Relaxed structures from a DFT study of a free-standing (001) film of 6 cation layers cut from θ (C2/m) Al2O3; indexed on a 11.8 × 2.9 × 5.6 Å cell, bare

They can include metastable forms, forms that only their symmetry keeps from distorting, and reference structures, such as a clean host or a free molecule. Many lattices were held, and may come from another functional. Learned potentials proposed many of the starting structures, and made any amorphous part.

A film (12 Al and 18 O atoms), relaxed in r2SCAN+rVV10:
30
Lattice="2.9037 0 0 1.4518 5.8857 0 0 0 30.3" pbc="T T F"
O 2.904 1.473 6.987
Al 1.453 1.077 7.695
O 2.904 5.16 8.197
Al 1.453 4.299 8.965
O 1.453 2.372 9.221
O 2.904 4.143 10.323
Al 2.904 2.33 10.581
O 2.904 0.467 10.757
Al 2.904 5.564 11.344
O 1.452 2.439 11.795
O 2.904 5.141 13.033
Al 1.452 2.238 13.517
O 2.904 1.325 13.865
Al 1.453 5.395 14.187
O 1.453 3.56 14.745
O 2.904 5.518 15.555
Al 2.904 3.684 16.113
O 2.905 1.868 16.435
Al 1.453 0.955 16.783
O 1.453 3.937 17.267
O 1.453 0.752 18.505
Al 1.453 3.514 18.957
O 2.905 2.725 19.542
Al 2.905 0.862 19.719
O 1.453 4.935 19.977
O 1.453 0.82 21.079
Al 2.905 4.779 21.335
O 1.453 3.917 22.103
Al 1.453 2.115 22.605
O 2.905 1.718 23.313

A film (12 Al and 18 O atoms), relaxed in r2SCAN+rVV10:
30
Lattice="2.9037 0 0 1.4518 5.8857 0 0 0 30.8" pbc="T T F"
O 1.983 1.074 6.999
Al 0.531 0.868 7.788
O 1.982 4.877 8.296
Al 3.434 4.013 8.814
O 3.435 2.224 9.112
O 3.431 4.139 10.573
Al 3.431 2.366 10.965
O 0.526 0.531 11.164
Al 3.43 5.527 11.574
O 1.979 2.518 12.052
O 3.43 5.109 13.283
Al 1.979 2.247 13.784
O 0.527 1.329 14.097
Al 1.979 5.383 14.415
O 1.979 3.555 15.01
O 3.431 5.53 15.79
Al 3.431 3.702 16.386
O 0.528 1.87 16.703
Al 1.98 0.953 17.017
O 1.979 3.976 17.518
O 1.981 0.682 18.749
Al 1.979 3.558 19.227
O 3.431 2.668 19.637
Al 0.53 0.833 19.836
O 1.981 4.946 20.227
O 0.545 0.975 21.689
Al 1.993 5.072 21.987
O 3.444 4.208 22.505
Al 3.447 2.332 23.012
O 1.995 2.124 23.801
